tetragonal LaAg3Al (space group I4mm), (100) face, 6.4 Å slab by r2SCAN meta-GGA → E_surf 1.0 J/m2
monoclinic Cu2Cd3HgGa2Se8 (space group C2) by r2SCAN meta-GGA → calculated band gap E_g 0.3 eV
orthorhombic Mg2ZnS2Se (space group Cmc21), (110) face, 18.0 Å slab by HSE06 hybrid DFT → avg. NN distance r_NN 2.384 Å, film thickness t from the outermost nuclear positions 16.51 Å, minimum distance between any two atoms 2.255 Å
tetragonal Ti5NiGa4 (space group P4/mmm), (101) face, 11.0 Å slab by DFT (PBEsol) → density of states N(E) averaged over approximately E_F ± 0.2 eV 0.865 states/eV per atom, degree of spin polarisation around E_F -1.01 %, largest local magnetic moment (spin contribution) 0.654 Bohr magnetons
orthorhombic In4AlAs2Sb3 (space group Imm2), (100) face, 4.4 Å slab by PET-MAD-S 1.6 (machine-learned potential) → E_surf 0.4 J/m2
rhombohedral Co2AgAl2 (space group R3m) by r2SCAN meta-GGA → density of states N(E) averaged over approximately E_F ± 0.4 eV 0.542 states/eV per atom, degree of spin polarisation around E_F -38.47 %, largest local magnetic moment (spin contribution) 1.637 Bohr magnetons
rhombohedral La8As3NS3 (space group R-3m) by DFT (PBEsol) → E_form -1.7 eV atom⁻¹
monoclinic WTi7Si5Ge3 (space group Pm), neutral Ti-site vacancy (site 3 of 7), 32-atom supercell by DFT (PBEsol) → mean outward displacement of first-shell atoms from the defect site -0.075 Å, greatest distance moved by any host atom 0.202 Å
trigonal Pd2TeSe6 (space group P-31m), (11-20) face, 6.7 Å slab by HSE12s → IP 5.4 eV
monoclinic dilithium cuprate (space group C2/m) by DFT (PBEsol) (remark: doubtful: the moment doesn't fit the electron count, so bands are partly filled on this k-mesh) → density of states N(E) averaged over approximately E_F ± 0.4 eV 0.164 states/eV per atom, degree of spin polarisation around E_F 3.40 %, largest local magnetic moment (spin contribution) 0.548 Bohr magnetons; vs lab value: Li2CuO2 (Immm): ordered moment 0.92 μB (for Cu, very low temperature)
SiN2 (space group Pa-3) by HSE12 → calculated max. energy gap near E_F 7.228 eV, calculated electronic gap between occupied and empty levels 7.228 eV
orthorhombic Cd2SeTe (space group Pmn21), (010) face, 8.9 Å slab by PET-MAD-S 1.6 (machine-learned potential) → E_surf 0.3 J/m2
monoclinic copper germanium telluride (space group Cm), substitutional B on the Ge site, 1 in every 5 substituted by DFT (PBEsol) → substitutional energy 0.9 eV
monoclinic Cd2Zn2TeS3 (space group Cm) by HSE06 hybrid DFT → calculated band gap E_g 1.3 eV
monoclinic Ti8Co2PdSb4 (space group C2), substitutional Ta on the Ti site, 1 in every 16 substituted by DFT (PBEsol) → substitutional energy 0.6 eV
A15 Mo3Sn (space group Pm-3n), substitutional Ga on the Sn site, 1 in every 8 substituted by HISS → density of states N(E) averaged over approximately E_F ± 0.4 eV 0.425 states/eV per atom